At the r2SCAN+rVV10 level, C14H13N3 (space group No. 2) shows a C 2p PDOS per atom integrated over occupied states of 2.8, an occupied C 2p band center relative to the valence band maximum of -5.22 eV, a H 1s PDOS per atom integrated over occupied states of 0.7, an occupied H 1s band center relative to the valence band maximum of -5.87 eV, a N 2p PDOS per atom integrated over occupied states of 3.6 and an occupied N 2p band center relative to the valence band maximum of -4.65 eV.

According to r2SCAN+U, MnF3 (space group P-1) has a formation energy from the elements of -2.77 eV/atom. As measured, MnF3 (C2/c) has a formation enthalpy of -261 kcal/mol (298.15 K).

At the r2SCAN level, FeMoV4 (space group No. 123) shows a V 3d PDOS at E_F (states/eV/V atom) of 0.61, a Mo 4d PDOS at E_F (states/eV/Mo atom) of 0.39 and a Fe 3d PDOS at E_F (states/eV/Fe atom) of 0.20.

According to r2SCAN+rVV10 shifted to the HSE06 gap, AgZrCl5 (space group C2/c) has a long-wavelength index of refraction of 1.98, an ion-clamped dielectric constant of 3.92, an optical constant n at 589 nm of 2.05, an optical birefringence (λ → ∞) of 0.111, a Δn at 589 nm of 0.131 and an Abbe number of 19.